antipolar orthorhombic (Pbca) Hf0.5Zr0.5O2 with Lu on 6.25% of the cation sites and compensating vacancies on 1.56% of the O sites, clamped to the polar phase's (111) plane at +2% biaxial strain, in its own lowest orientation, one quasi-random Hf15Zr15Lu2O63 cell by r²SCAN+rVV10 => cell volume divided by the number of cation sites 34.34 Å^3, average biaxial film stress σ_f (compressive negative) 7.4 GPa
TiN/Al₀.₆₇Sc₀.₃₃N/TiN stack in short circuit ((0001)-oriented wurtzite film, Ti-terminated (111) electrodes), 8 ML (cation planes), minority cation in zigzag chains, rocksalt TiN strained in-plane to the film, sharp interfaces, single domain, interfacial metal layer of the top electrode replaced by Pt, P pointing toward the top interface by RPBE on r²SCAN+rVV10 geometries (remark: not checked against measurements; the electrode is strained by up to 5.6%; an electrode reconstructed) => top-interface electron Schottky barrier shift with respect to the unmodified interface 0.47 eV
β-gallium sesquioxide (C2/m), Co incorporated on the Ga sublattice, Ga site in a shell of 6 O, mean radius 2.00 Å, charge states 0 and -1 with net moments of 2 μB and 3 μB respectively, the 0 state being metastable by r²SCAN + one-dimensional multiphonon theory with HSE06 coupling (remark: a lower electronic state was found; other routes probably dominate; depends on where the coupling is taken; such values missed their lab check badly, and real capture can be far faster) => electron capture cross section by direct multiphonon emission at 300 K for the defect in charge state 0 1.4e-17 cm²
a-In–Ga–Zn–O with cation ratio In:Ga:Zn = 2:1:3, In atom (neighbours O at 2.08, 2.09, 2.11, 2.19 and 2.21 Å; nearest metal Zn at 2.94 Å), pristine, quenched model 7 by LAK ΔSCF on r²SCAN geometries (remark: not checked against measurements; a learned potential made the glass) => ΔBE(In 3d) relative to the In mean in the defect-free film -0.34 eV
a bilayer of α-In2Se3-type In2Te3 (fourfold side down) sliding from AbBcA BcCaB to AbBcA CaAbC stacking, sites lettered from the bottom, anions in capitals by optB86b-vdW (remark: not checked against measurements; rough, as the gap is nearly or fully closed; a layer's own planes slip at some shifts, so it may keep its form only by symmetry; sensitive to the choice of valence shells) => interlayer binding energy (in AbBcA BcCaB stacking) 20.61 meV/Å²
thermal ALD of HfSi on Si-terminated HfSi(210) (axes b < c < a) from HfCpCl3, then SiH2I2, doses: 10 Pa for 2 s then 100 Pa for 10 s, with 5 s purges by a mean-field microkinetic model on RPBE//rev-vdW-DF2 (worse than guessing on published processes) (remark: this model missed its lab check; the model has no sink for the precursor's carbon, so any that stays limits growth; some by-products' volatility is assumed; no growth of HfSi; that may be false, as this functional puts deposition too far uphill) => net number of Hf atoms deposited per unit area per cycle at 100 °C 0.00 atoms/nm², net number of Si atoms deposited per unit area per cycle at 100 °C 0.00 atoms/nm², net number of Hf atoms deposited per unit area per cycle at 200 °C 0.00 atoms/nm², net number of Si atoms deposited per unit area per cycle at 200 °C 0.00 atoms/nm²
m-hafnium(IV) oxide, Cu–Sc complex (Cuᵢ–Sc_Hf), spin magnetic moments of 0 and 1 μB in charge states +2 and +1, respectively by DFT (r2SCAN) (remark: such values missed their lab check) => Franck–Condon relaxation energy in charge state +2 after a vertical transition from charge state +1 0.81 eV, Huang–Rhys S of the final charge state +2 after a vertical transition at the geometry of charge state +1 17, accepting-mode phonon energy ħΩ for charge state +2, along the +2/+1 configuration coordinate 39 meV, Franck–Condon relaxation energy in charge state +1 after a vertical transition from charge state +2 0.97 eV, Huang–Rhys S of the final charge state +1 after a vertical transition at the geometry of charge state +2 21, accepting-mode phonon energy ħΩ for charge state +1, along the +2/+1 configuration coordinate 40 meV
Eu:Hf₀.₅Zr₀.₅O₂ in the antipolar Pbca phase, 18.8 cation% Eu, with compensating V_O on 4.69% of O sites, fully relaxed, single Hf₁₃Zr₁₃Eu₆O₆₁ SQS by r²SCAN+rVV10 (remark: not checked against measurements; the polar phase is strongly distorted; a more distorted form of the stress-free polar phase is lower; the antipolar phase is strongly distorted; a more distorted form of the stress-free antipolar phase is lower) => energy relative to the polar o-phase (Pca2_1) -19.6 meV per formula unit
interfacial Mn at coincident Ir(111)/w-AlN(0001̄) (N-terminated), Γ = 1/0.77 atoms/nm², 4:3 interface supercell, twisted by 30°, AlN lattice strained 1% and 1% by DFT (PBEsol) (remark: the same calculation in r2SCAN missed its lab check; an idealized interface, with no sites tried inside the AlN; the fracture surfaces are metastable) => ΔW_sep per solute atom (Rice-Wang), solute on the Ir fracture surface, negative for embrittlement -0.05 eV
Al3 Ni2 (P3̄m1), freestanding 0.2 nm (112̄0) film, 1 atom thick, at 300 K, current in the [0001] direction by PBEsol on rescaled r²SCAN geometries (remark: not checked against measurements) => ballistic conductance per unit width at E − E_F = -0.2 eV 2.95 G₀/nm, ballistic conductance per unit width at E − E_F = -0.1 eV 3.61 G₀/nm, ballistic conductance per unit width at E − E_F = +0.1 eV 3.24 G₀/nm, ballistic conductance per unit width at E − E_F = +0.2 eV 3.30 G₀/nm
bilayer of a-Al₂O₃ on top of a-InGaZn₄O₇, O atom (bonded to 1 Zn at 2.04 Å and 2 In at 2.11 to 2.16 Å; 2.8 Å from the defect's centre; 2.6 Å into the amorphous InGaZn4O7 from the interface) at interstitial O (charge -2; 2.2 Å into the amorphous InGaZn4O7 from the interface) in a stack by r²SCAN ΔSCF on HSE06 geometries (remark: atoms' shifts narrowly missed their lab check; one small model of the interface; includes a wider rearrangement of the stack) => O 1s core-level shift with respect to the mean binding energy in the interior of a-InGaZn₄O₇ without the defect -1.08 eV
amorphous In-Ga oxide (In:Ga = 1:5), In atom (bonded to 6 O; 3.97 Å from the defect) at interstitial H (charge -1; as a hydroxyl; nearest metals Ga at 2.2 Å, Ga at 2.3 Å, Ga at 2.3 Å, Ga at 2.6 Å and Ga at 2.7 Å) by DFT (r2SCAN) (remark: not checked against measurements; a learned potential made the glass; metals trap two of the electrons, and in HSE06 such forms are almost never as stable as charge +1; includes a lasting rearrangement of the glass; without the cell's charged background, about 0.2 eV higher per unit of positive charge; with the core hole its sign may differ) => In 1s XPS binding energy shift (initial-state approximation) referenced to the mean of all In sites in the defect-free film -0.09 eV, In 1s binding energy shift in the initial-state approximation, relative to the same atom without the defect 0.01 eV
ZnTe (F-43m), in shear on (111) along [1-10], other stresses relaxed by DFT (r2SCAN) => energy increase ΔE relative to the unsheared crystal at 42% shear strain 226.0 meV/atom, energy increase ΔE relative to the unsheared crystal at 45.5% shear strain 252.4 meV/atom
gaseous Mn(C13H9)(CO)3 (C13H9 has SMILES c1ccc2c(c1)cc1cccc[c-]12), derived from the crystal (space group P212121, 8 formula units per primitive cell) by rev-vdW-DF2 => net dipole moment 4.27 D, ⟨Mn–C⟩ 2.036 Å
unmodified ZrN (100) surface, ordered monolayer of the amine C4H11N (R-NH2 → RNH2*, R = butyl) by rev-vdW-DF2 (remark: this kind of calculation missed its lab check) => surface coverage that minimizes the energy per molecule (out of 3.18, 3.82 and 4.77) 3.18 molecules/nm²
decomposition of SiCl₄* to SiCl₃* + Cl* over silicon-terminated tetragonal WSi₂(112) with preadsorbed oxygen (2.4 atoms/nm²), in-plane cell area 1.24 nm² by rev-vdW-DF2 (remark: this method missed its lab check on clean surfaces' barriers; the layer has a lower arrangement that the search missed; counts from the reactant's rearranged layer; the top may be too high, as its layer is in a higher form than the reactant's) => E_TS relative to the gas-phase reactant 0.44 eV
H-covered Ge(110) surface, apart from the reacting sites, reaction GeH3* + H* → GeH2* + H2(g) (elimination from an adsorbed fragment; the group's H leaves with the other site's H) at two bonded surface atoms (Ge-GeH3 and Ge-H), A = 1.36 nm² per surface cell by rev-vdW-DF2//r²SCAN+rVV10 (remark: not checked against measurements) => ΔE_rxn (separated products, best site found) 1.31 eV
Mg3CdTe4 (P-43m), interstitial P, an ordered alloy by DD-RSH-CAM (remark: a lower state may be missing; this method missed its lab check) => minimum stable charge state -1 e
hydroxylated α-Al2O3(0001), with 5.1 terminal OH and 5.1 bridging OH per nm², surface O atom (bonded to Al, and to Si of the adsorbate; 0.1 Å below the adsorbate-free surface's top heavy atom) beside the adsorbed product of the step O-H* + SiH(NMe2)3 → O-SiH(NMe2)2* + HNMe2, coverage 0.73 per nm² by HSE06 ΔSCF on r²SCAN+rVV10 geometries (remark: its lab check passed, but had no case like this; the product may have lower forms) => E_B(O 1s) (adsorbate-free surface E_vac = 0, calibrated to one experimental line) 536.50 eV, oxygen 1s core-electron binding energy shift (ΔCEBE) from the same level in the substrate 0.01 eV
gaseous AlMe2I, name: iododimethylaluminium by G0W0@ωB97X-D3(BJ)//ωB97X-D3(BJ) (remark: not checked against measurements) => ionization energy of occupied level 2, counted from the highest, degenerate levels grouped 9.9 eV, ionization energy of occupied level 3, counted from the highest, degenerate levels grouped 10.7 eV, ionization energy of occupied level 4, counted from the highest, degenerate levels grouped 10.8 eV, ionization energy of occupied level 5, counted from the highest, degenerate levels grouped 13.6 eV, ionization energy of occupied level 6, counted from the highest, degenerate levels grouped 14.2 eV, ionization energy of occupied level 7, counted from the highest, degenerate levels grouped 14.4 eV
O vacancy in the interfacial region of orthorhombic Hf₀.₅Zr₀.₅O₂(100) on amorphous Al₂O₃, 4.6 Å into the orthorhombic Hf0.5Zr0.5O2 from interface 2, at a site bonded to 1 Hf + 2 Zr, Fermi level at the VBM of orthorhombic Hf0.5Zr0.5O2, against O2 molecules by DFT (r2SCAN) (remark: one site in one model; not checked against measurements) => formation energy, charge state +2 0.61 eV, formation energy, charge state +1 3.39 eV, formation energy, charge state 0 6.74 eV, formation energy, charge state -1 11.08 eV, formation energy, charge state -2 15.35 eV
hydroxylated w-ZnO(0001) with a bridging OH coverage of 5.6 nm⁻², adsorbed product of the step O-H* + In(NMe2)3 → O-In(NMe2)2* + HNMe2, adsorption density 0.92 nm⁻² by r²SCAN on r²SCAN+rVV10 geometries (remark: the slab has an unscreened polarization field; the product may have lower forms) => change in vacuum level on adsorption (after minus before) 1.50 eV
β-Si3N4(10-10) with 4.5 NH2 and 4.5 NH per nm², etch step (*N)2SiF2 + HF(g) + HF(g) → (*N)SiF3 + *NH + HF(g) (HF breaking the Si-N back bond, with a second HF as the proton's relay; once the site has reacted with 1 HF), 1.32 nm² cell by HSE06-D3(BJ)//r²SCAN+rVV10 (remark: r2SCAN+rVV10 missed its lab check on barriers; a higher saddle may lie on the way) => energy of the transition state with respect to the infinitely separated reactants 0.44 eV, backward barrier from the surface-bound products 1.98 eV
O interstitial near the amorphous HfO₂/amorphous InGaZnO₄ interface, a-HfO₂ at 3.8 Å from interface 1, charge state +2: 3 Hf, charge state -2: 1 Ga + 2 Hf + 1 In by HISS (remark: one site in one model; one charge is only metastable; the defect moves or rebonds away from this site; the same calculation in HSE06 missed its lab check) => defect level (0/-1) above E_V of a-InGaZnO₄ 3.58 eV